Computed values

crystal & space group & system & theory & Gd IS (vs. SmPd3 source) [mm/s] & Gd Mössbauer quadrupole coupling constant e²qQ [mm/s] & main component Vzz of the EFG tensor at Gd [×10²¹ V/m²] & EFG asymmetry parameter η at the Gd site \\
\hline
orthorhombic GdAcO3 & Pnma, orthorhombic & 155Gd Mössbauer spectrum & r²SCAN & 0.45 & 2.71 & 6.17 & 0.60 \\